With rev-vdW-DF2, we obtain for the band of the antisymmetric C-H stretch of CH3 bonded to C (4 modes per cell) at the reacting site after the step O-SiMe3* + AlMe2(OiPr) → O-AlMe(OiPr)* + SiMe4 (earlier: SiMe3(NMe2) binds at O-H and loses NMe2 as HNMe2) on (101) surface of α-cristobalite SiO₂ with 4.9 Q³ silanols/nm² (simulation cell of 1.6 nm²) (remark: not checked against measurements; the product may have lower forms) an IIR per cell (E ⊥ surface) of 22 km/mol.